Relaxed structures from a DFT study of S on As's site at the As core of the Frank partial of vacancy type in GaAs (F-43m)

They can include metastable forms and reference structures, such as a clean host or a free molecule. Learned potentials proposed many of the starting structures, and made any amorphous part.

The defect in the dipole's cell (As307Ga308S, charge -1), relaxed in r2SCAN:
616
Lattice="21.3215 -21.2769 -1.8854 20.0624 21.2769 1.9412 0 0 16.0337" pbc="T T T"
As 23.973 -11.879 0.049
Ga 26.293 -11.047 0.028
As 26.295 -8.587 0.033
Ga 28.541 -7.617 0.009
As 33.071 -7.457 0.034
Ga 7.875 -6.614 0.049
As 28.514 -5.208 0.023
As 14.821 -4.933 0.047
Ga 24.008 -4.545 0.042
Ga 30.557 -3.881 0.036
Ga 10.272 -3.462 0.032
Ga 3.369 -2.954 0.028
As 24.101 -2.11 0.041
Ga 29.542 -1.699 0.037
Ga 26.363 -1.223 0.024
As 3.537 -0.471 0.021
As 37.711 -0.355 0.049
As 19.109 -18.343 0.09
Ga 21.499 -17.583 0.092
As 21.587 -15.12 0.071
Ga 23.947 -14.344 0.058
Ga 16.946 -14.097 0.075
As 17 -11.632 0.067
Ga 19.347 -10.946 0.063
Ga 12.423 -10.366 0.061
As 19.378 -8.496 0.06
As 12.429 -7.905 0.055
Ga 21.7 -7.753 0.052
Ga 14.801 -7.364 0.051
Ga 35.274 -6.263 0.053
As 21.707 -5.308 0.052
Ga 17.169 -4.316 0.061
As 7.934 -4.154 0.053
As 35.281 -3.736 0.051
Ga 37.64 -2.852 0.056
As 17.199 -1.897 0.06
Ga 19.522 -1.172 0.056
Ga 8.459 0.156 0.109
Ga 12.557 -0.603 0.243
Ga 14.943 2.119 0.237
As 12.608 1.765 0.929
Ga 9.479 7.562 1.791
As 7.362 6.184 1.948
As 14.093 7.653 1.929
As 9.536 10.023 1.879
Ga 11.686 11.33 1.914
Ga 27.462 -14.291 2.041
As 27.476 -11.789 2.044
Ga 29.69 -10.626 2.018
As 29.763 -8.162 2.033
Ga 25.154 -7.77 2.04
Ga 31.894 -6.786 2.042
As 25.153 -5.318 2.041
Ga 27.412 -4.388 2.027
As 31.889 -4.274 2.042
As 4.498 -3.837 2.039
Ga 6.884 -3.16 2.044
Ga 34.055 -2.935 2.048
As 27.729 -1.956 2.03
Ga 22.981 -1.249 2.043
As 34.065 -0.305 2.04
Ga 4.79 0.311 2.044
Ga 38.961 0.453 2.046
Ga 31.874 0.995 2.03
As 22.986 1.18 2.047
Ga 25.294 1.955 2.034
As 4.97 2.815 2.017
As 32.156 3.479 2.021
Ga 7.383 3.608 2.023
Ga 34.541 4.035 2.023
As 25.301 4.363 2.024
As 18.54 4.526 2.047
Ga 27.646 4.933 2.021
Ga 20.826 5.306 2.029
As 34.651 6.522 2.01
As 27.726 7.367 2.005
As 20.848 7.745 1.995
Ga 30.104 7.876 2.007
Ga 23.161 8.486 1.998
Ga 16.336 8.583 1.966
As 30.124 10.333 1.997
As 23.192 10.929 1.983
As 16.309 11.026 1.952
Ga 25.531 11.616 1.989
Ga 18.614 11.867 1.966
As 25.571 14.062 1.979
As 18.641 14.324 1.956
Ga 20.983 15.108 1.965
As 21.054 17.567 1.958
As 22.678 -18.408 2.105
Ga 17.939 -17.49 2.092
As 25.119 -15.149 2.071
As 18.064 -15.011 2.078
Ga 20.427 -14.278 2.076
As 20.481 -11.815 2.065
As 13.542 -11.32 2.055
Ga 22.818 -11.047 2.055
Ga 15.896 -10.706 2.067
As 22.844 -8.589 2.052
As 15.917 -8.256 2.063
As 8.965 -7.561 2.055
Ga 18.264 -7.615 2.061
Ga 11.316 -6.952 2.061
As 18.287 -5.179 2.062
As 11.325 -4.488 2.068
Ga 20.601 -4.45 2.056
Ga 13.724 -4.103 2.075
As 20.671 -2.013 2.051
As 13.739 -1.71 2.115
Ga 16.097 -1.077 2.092
As 7.108 -0.649 2.072
As 16.26 1.317 2.104
Ga 18.521 2.096 2.07
Ga 13.995 5.257 2.129
As 11.573 4.739 2.54
As 12.75 1.504 3.425
As 10.852 6.879 3.671
Ga 12.896 8.276 3.91
As 12.892 10.711 3.926
As 15.149 14.249 3.945
As 17.505 17.599 3.949
As 19.982 20.877 3.939
Ga 26.278 -11.043 4.049
As 26.284 -8.582 4.049
As 12.454 -7.942 4.036
Ga 28.516 -7.584 4.03
As 33.075 -7.469 4.044
As 28.5 -5.185 4.04
Ga 24.013 -4.546 4.047
Ga 30.554 -3.878 4.043
Ga 3.348 -2.961 4.032
As 24.1 -2.112 4.048
Ga 29.54 -1.697 4.018
Ga 26.364 -1.229 4.042
As 3.474 -0.477 4.013
As 37.71 -0.353 4.049
Ga 1.149 0.395 4.004
As 30.534 0.5 4.039
Ga 35.361 0.516 4.034
As 26.398 1.152 4.047
Ga 15.049 2.112 4.044
As 35.618 3.048 4.03
Ga 3.751 3.649 3.997
As 28.736 4.12 4.044
As 21.916 4.454 4.04
Ga 31.124 4.485 4.038
Ga 24.221 5.195 4.045
Ga 17.431 5.347 4.05
As 31.211 6.943 4.016
Ga 33.573 7.495 4.012
As 24.273 7.625 4.003
As 17.44 7.78 3.99
Ga 26.612 8.282 3.989
Ga 19.735 8.586 4
As 26.643 10.714 3.987
As 19.749 11.035 3.977
Ga 29.017 11.261 4
Ga 15.131 11.77 3.954
Ga 22.075 11.798 3.984
As 22.12 14.253 3.974
Ga 24.474 14.971 3.984
Ga 17.468 15.13 3.957
Ga 19.877 18.4 3.956
As 19.104 -18.343 4.103
Ga 21.493 -17.583 4.108
As 21.581 -15.119 4.086
Ga 23.939 -14.342 4.077
Ga 16.945 -14.104 4.079
As 23.962 -11.877 4.065
As 17.001 -11.639 4.068
Ga 19.348 -10.949 4.068
Ga 12.44 -10.39 4.055
As 19.381 -8.499 4.062
Ga 21.704 -7.756 4.057
Ga 14.816 -7.368 4.082
Ga 7.862 -6.631 4.058
Ga 35.275 -6.265 4.059
As 21.712 -5.31 4.056
As 14.844 -4.934 4.091
Ga 17.192 -4.325 4.077
As 7.904 -4.163 4.065
As 35.28 -3.736 4.05
Ga 37.638 -2.85 4.062
As 17.259 -1.907 4.074
Ga 19.566 -1.167 4.062
As 19.564 1.264 4.098
Ga 21.86 2.019 4.054
As 8.555 2.604 4.053
As 15.172 4.506 4.093
Ga 10.278 -3.644 4.163
Ga 12.71 -0.79 4.152
Ga 8.234 0.097 4.161
Ga 11.026 3.096 4.266
As 10.35 -1.228 4.822
Ga 28.613 1.83 4.8
Ga 9.562 7.322 5.792
As 9.599 9.874 5.837
As 7.351 6.141 5.905
As 13.995 7.526 5.944
Ga 11.685 11.309 5.928
As 27.491 -11.81 6.041
Ga 29.718 -10.671 5.962
As 29.775 -8.191 6.007
Ga 31.892 -6.783 6.04
Ga 27.408 -4.379 6.047
As 31.889 -4.269 6.048
As 4.469 -3.85 6.042
As 27.743 -1.95 6.046
As 34.128 -0.335 6.049
Ga 4.66 0.333 6.032
Ga 31.934 0.875 6.039
Ga 25.223 1.914 6.042
As 4.952 2.817 6.002
As 32.153 3.415 6.03
Ga 7.38 3.589 6.023
Ga 34.527 4.025 6.031
As 25.343 4.343 6.031
Ga 27.672 5.064 6.027
Ga 20.807 5.292 6.045
As 34.649 6.513 6.018
As 27.711 7.461 6.013
As 20.858 7.734 6.001
Ga 30.106 7.888 6.015
Ga 16.25 8.515 5.984
Ga 23.169 8.483 6.005
As 30.134 10.339 6.005
As 23.189 10.924 5.991
As 16.283 10.979 5.965
Ga 25.534 11.589 5.997
Ga 18.591 11.843 5.977
As 25.564 14.04 5.99
As 18.626 14.305 5.965
Ga 20.968 15.095 5.974
As 21.037 17.557 5.966
As 22.69 -18.407 6.115
Ga 17.935 -17.488 6.103
As 25.138 -15.15 6.077
As 18.059 -15.008 6.089
Ga 20.42 -14.276 6.088
Ga 27.5 -14.321 6.054
As 20.477 -11.812 6.077
As 13.542 -11.325 6.068
Ga 22.812 -11.043 6.069
Ga 15.901 -10.732 6.075
As 22.84 -8.584 6.065
As 15.932 -8.29 6.069
Ga 25.149 -7.763 6.054
As 8.976 -7.574 6.059
Ga 18.273 -7.63 6.072
Ga 11.363 -7.093 6.064
As 25.15 -5.311 6.055
As 18.301 -5.197 6.073
As 11.414 -4.668 6.07
Ga 20.61 -4.462 6.065
Ga 13.749 -4.012 6.097
Ga 6.84 -3.172 6.066
Ga 34.071 -2.95 6.056
As 20.674 -2.027 6.069
Ga 22.98 -1.26 6.057
Ga 16.204 -1.035 6.089
As 6.917 -0.642 6.096
Ga 38.949 0.453 6.061
As 22.946 1.168 6.055
As 16.058 1.368 6.149
Ga 18.389 2.107 6.088
As 18.508 4.534 6.074
Ga 13.897 5.077 6.078
As 13.855 -1.568 6.156
As 12.11 3.438 6.395
Ga 28.613 1.831 7.274
As 10.38 -1.202 7.356
As 10.706 6.858 7.85
Ga 12.829 8.198 7.941
As 12.874 10.662 7.938
Ga 26.292 -11.046 8.049
Ga 28.54 -7.617 8.027
As 28.512 -5.208 8.041
Ga 10.287 -3.632 7.975
Ga 3.348 -2.958 8.045
Ga 26.365 -1.224 8.043
Ga 8.327 0.184 7.975
Ga 1.147 0.397 8.032
As 30.533 0.5 8.039
As 26.4 1.156 8.038
As 8.591 2.806 8.048
As 35.615 3.048 8.039
Ga 3.772 3.649 8.008
As 28.735 4.125 8.014
As 21.923 4.45 8.044
Ga 31.124 4.483 8.019
Ga 24.225 5.192 8.018
As 31.211 6.94 8.018
Ga 33.573 7.492 8.02
As 24.27 7.622 8.015
As 17.447 7.776 7.985
Ga 26.609 8.275 8.034
Ga 19.74 8.582 7.994
As 26.64 10.707 8.012
As 19.748 11.03 7.983
Ga 29.013 11.25 8.009
Ga 15.109 11.755 7.96
Ga 22.073 11.792 7.991
As 15.14 14.242 7.954
As 22.111 14.246 7.981
Ga 24.461 14.959 7.987
Ga 17.461 15.126 7.966
As 17.499 17.598 7.957
Ga 19.871 18.401 7.966
As 19.975 20.879 7.959
As 19.107 -18.342 8.109
Ga 21.497 -17.582 8.114
As 21.585 -15.118 8.091
Ga 23.945 -14.342 8.081
Ga 16.946 -14.099 8.095
As 23.971 -11.877 8.069
As 17.001 -11.635 8.087
Ga 19.347 -10.948 8.083
Ga 12.436 -10.415 8.083
As 26.293 -8.586 8.051
As 19.381 -8.498 8.08
As 12.459 -7.97 8.081
Ga 21.702 -7.754 8.071
As 33.07 -7.456 8.051
Ga 14.823 -7.396 8.067
Ga 7.87 -6.641 8.06
Ga 35.273 -6.263 8.071
As 21.71 -5.309 8.074
As 14.862 -4.968 8.065
Ga 24.01 -4.544 8.061
Ga 17.202 -4.332 8.078
As 7.918 -4.175 8.051
Ga 30.555 -3.882 8.053
As 35.279 -3.736 8.069
Ga 37.637 -2.851 8.075
As 24.103 -2.11 8.062
As 17.261 -1.914 8.097
Ga 29.542 -1.699 8.053
Ga 19.569 -1.175 8.084
Ga 12.698 -0.607 8.128
As 3.473 -0.473 8.051
As 37.707 -0.354 8.071
Ga 35.358 0.516 8.064
As 19.569 1.257 8.061
Ga 21.864 2.016 8.06
As 15.11 4.516 8.121
Ga 17.384 5.345 8.084
Ga 14.945 2.11 8.249
Ga 10.732 4.347 8.173
As 12.592 1.725 8.908
Ga 9.474 7.562 9.809
As 14.093 7.653 9.944
As 9.534 10.023 9.897
Ga 11.685 11.33 9.932
Ga 29.69 -10.628 10.037
As 11.355 -4.546 10.028
Ga 27.411 -4.388 10.046
As 4.498 -3.839 10.045
Ga 6.883 -3.165 10.044
As 7.107 -0.654 10.012
Ga 4.782 0.312 10.026
Ga 31.872 0.995 10.049
As 4.97 2.813 10.027
As 32.156 3.478 10.039
Ga 7.392 3.579 10.044
Ga 34.541 4.034 10.042
As 25.3 4.361 10.042
Ga 27.645 4.929 10.038
Ga 20.823 5.302 10.046
As 7.366 6.168 9.961
As 34.651 6.52 10.03
As 27.724 7.361 10.023
As 20.845 7.741 10.012
Ga 30.102 7.867 10.024
Ga 23.158 8.481 10.015
Ga 16.337 8.58 9.983
As 30.125 10.322 10.016
As 23.187 10.923 10
As 16.307 11.023 9.969
Ga 25.527 11.606 10.005
Ga 18.612 11.864 9.983
As 25.565 14.052 9.993
As 18.636 14.32 9.973
Ga 20.976 15.103 9.984
As 21.039 17.562 9.975
As 22.689 -18.409 10.122
Ga 17.939 -17.49 10.112
As 25.125 -15.154 10.088
As 18.063 -15.011 10.098
Ga 20.426 -14.278 10.096
Ga 27.47 -14.302 10.059
As 20.481 -11.814 10.086
As 27.478 -11.796 10.06
As 13.545 -11.33 10.089
Ga 22.818 -11.047 10.075
Ga 15.898 -10.711 10.091
As 22.843 -8.588 10.072
As 15.922 -8.262 10.093
As 29.763 -8.163 10.05
Ga 25.153 -7.769 10.059
As 8.966 -7.566 10.071
Ga 18.268 -7.619 10.085
Ga 11.328 -7.001 10.052
Ga 31.893 -6.786 10.06
As 25.153 -5.317 10.062
As 18.292 -5.183 10.092
Ga 20.605 -4.453 10.08
As 31.889 -4.274 10.059
Ga 13.749 -4.124 10.067
Ga 34.054 -2.935 10.066
As 20.681 -2.016 10.088
As 27.729 -1.956 10.05
As 13.747 -1.731 10.072
Ga 22.989 -1.25 10.071
Ga 16.105 -1.085 10.089
As 34.064 -0.305 10.06
Ga 38.954 0.454 10.072
As 22.987 1.178 10.067
As 16.254 1.311 10.121
Ga 25.294 1.953 10.053
Ga 18.516 2.091 10.084
As 18.537 4.521 10.064
Ga 13.992 5.258 10.146
As 11.571 4.74 10.561
As 12.734 1.476 11.419
S 10.336 -1.299 11.604
As 10.852 6.879 11.686
Ga 12.898 8.276 11.927
As 12.892 10.71 11.943
Ga 28.517 -7.585 12.047
Ga 10.273 -3.596 12.043
Ga 3.366 -2.96 12.05
Ga 29.541 -1.697 12.043
As 3.517 -0.478 12.028
Ga 1.177 0.393 12.023
As 35.617 3.049 12.05
Ga 3.765 3.642 12.02
As 31.21 6.941 12.035
Ga 33.574 7.488 12.038
As 24.271 7.623 12.02
As 17.436 7.773 12.007
Ga 26.61 8.278 12.006
Ga 19.732 8.582 12.018
As 26.641 10.711 12.003
As 19.748 11.032 11.994
Ga 29.014 11.255 12.016
Ga 15.131 11.77 11.972
Ga 22.074 11.796 12.002
As 15.149 14.249 11.962
As 22.119 14.252 11.99
Ga 24.474 14.968 11.998
Ga 17.467 15.129 11.976
As 17.504 17.599 11.967
Ga 19.875 18.4 11.978
As 19.973 20.877 11.973
As 19.111 -18.343 12.119
Ga 21.501 -17.587 12.125
As 21.585 -15.122 12.103
Ga 23.943 -14.347 12.094
Ga 16.945 -14.103 12.1
As 23.965 -11.88 12.081
As 17.001 -11.638 12.092
Ga 26.28 -11.046 12.064
Ga 19.347 -10.948 12.09
Ga 12.435 -10.375 12.08
As 26.285 -8.584 12.065
As 19.38 -8.498 12.087
As 12.443 -7.921 12.065
Ga 21.703 -7.756 12.078
As 33.076 -7.47 12.061
Ga 14.807 -7.355 12.1
Ga 7.874 -6.611 12.075
Ga 35.275 -6.265 12.076
As 21.711 -5.31 12.081
As 28.501 -5.186 12.057
As 14.824 -4.92 12.118
Ga 24.012 -4.547 12.069
Ga 17.175 -4.32 12.095
As 7.908 -4.134 12.076
Ga 30.555 -3.878 12.061
As 35.281 -3.736 12.068
Ga 37.639 -2.85 12.082
As 24.102 -2.112 12.074
As 17.226 -1.902 12.098
Ga 19.541 -1.167 12.085
Ga 26.366 -1.229 12.065
Ga 12.607 -0.835 12.066
As 37.709 -0.353 12.073
Ga 8.312 0.023 12.082
As 30.533 0.501 12.058
Ga 35.359 0.517 12.055
As 26.398 1.151 12.066
As 19.555 1.264 12.116
Ga 21.854 2.017 12.071
Ga 15.027 2.095 12.06
As 8.583 2.557 12.061
As 28.735 4.12 12.062
As 15.162 4.492 12.106
As 21.913 4.451 12.057
Ga 31.123 4.484 12.056
Ga 24.219 5.193 12.062
Ga 17.423 5.338 12.066
Ga 11.037 3.082 12.278
Ga 28.612 1.83 12.819
Ga 9.564 7.316 13.814
As 7.363 6.121 13.917
As 9.602 9.87 13.853
Ga 11.686 11.307 13.946
Ga 29.72 -10.673 13.977
As 29.776 -8.192 14.023
Ga 4.777 0.304 14.027
As 4.976 2.802 14.018
As 32.153 3.416 14.048
Ga 7.404 3.556 14.046
As 25.342 4.343 14.048
Ga 27.671 5.066 14.044
As 34.649 6.514 14.043
As 13.996 7.523 13.96
As 27.711 7.463 14.03
As 20.858 7.735 14.018
Ga 30.106 7.892 14.033
Ga 16.25 8.515 14.001
Ga 23.17 8.486 14.022
As 30.132 10.344 14.025
As 23.194 10.929 14.008
As 16.284 10.979 13.981
Ga 25.539 11.599 14.013
Ga 18.593 11.844 13.994
As 25.575 14.053 14.004
As 18.63 14.307 13.982
Ga 20.974 15.098 13.991
As 21.05 17.56 13.981
As 22.702 -18.41 14.13
Ga 17.938 -17.489 14.119
As 25.145 -15.158 14.091
As 18.061 -15.009 14.106
Ga 20.423 -14.277 14.103
Ga 27.506 -14.326 14.063
As 20.479 -11.813 14.094
As 27.494 -11.814 14.053
As 13.535 -11.307 14.092
Ga 22.814 -11.044 14.085
Ga 15.896 -10.719 14.094
As 22.841 -8.586 14.082
As 15.919 -8.275 14.092
Ga 25.15 -7.765 14.07
As 8.976 -7.551 14.078
Ga 18.263 -7.621 14.091
Ga 11.342 -6.978 14.062
Ga 31.892 -6.784 14.057
As 25.153 -5.313 14.073
As 18.283 -5.187 14.095
As 11.345 -4.531 14.079
Ga 20.596 -4.459 14.084
Ga 27.41 -4.38 14.065
As 31.89 -4.27 14.065
Ga 13.698 -3.964 14.108
As 4.499 -3.837 14.059
Ga 6.879 -3.141 14.103
Ga 34.071 -2.951 14.073
As 20.655 -2.025 14.088
As 27.746 -1.951 14.064
Ga 22.966 -1.259 14.076
Ga 16.078 -1.042 14.08
As 7.079 -0.637 14.129
As 34.126 -0.335 14.067
Ga 38.963 0.452 14.078
Ga 31.933 0.875 14.058
As 22.942 1.168 14.072
Ga 25.22 1.914 14.059
Ga 18.371 2.102 14.104
Ga 34.527 4.025 14.052
As 18.503 4.531 14.09
Ga 13.896 5.073 14.096
Ga 20.803 5.291 14.061
As 13.696 -1.521 14.176
As 16.038 1.364 14.166
As 12.114 3.431 14.41
Ga 28.613 1.832 15.292
As 10.381 -1.132 15.431
As 10.712 6.846 15.869
Ga 1.192 0.392 16.038
Ga 3.785 3.639 16.021
As 28.735 4.127 16.031
Ga 31.124 4.486 16.036
Ga 24.225 5.195 16.034
As 31.21 6.944 16.035
Ga 33.57 7.503 16.04
As 24.272 7.626 16.032
As 17.45 7.783 16.002
Ga 12.827 8.194 15.958
Ga 19.743 8.587 16.011
As 12.876 10.659 15.955
As 26.644 10.717 16.029
As 19.754 11.035 15.999
Ga 29.016 11.27 16.025
Ga 15.11 11.755 15.976
Ga 22.079 11.8 16.008
As 15.143 14.242 15.97
As 22.122 14.254 15.998
Ga 24.475 14.973 16.005
Ga 17.464 15.127 15.982
As 17.506 17.599 15.974
Ga 19.883 18.401 15.983
As 19.997 20.878 15.975
As 30.532 0.501 16.056
Ga 35.361 0.515 16.079
As 26.399 1.157 16.054
As 19.561 1.259 16.074
Ga 21.858 2.016 16.076
As 8.601 2.807 16.092
As 35.618 3.047 16.056
As 15.118 4.523 16.138
As 21.921 4.451 16.059
Ga 17.388 5.352 16.1
Ga 26.611 8.284 16.05
Ga 10.722 4.323 16.19
